First-principles data

SrPdIn3Ga (Cm, no. 8), -1.5% [010] uniaxial strain, lateral dimensions fixed
functional: r2SCAN
density of states within about 0.4 eV of the Fermi level: 0.362 states/eV per atom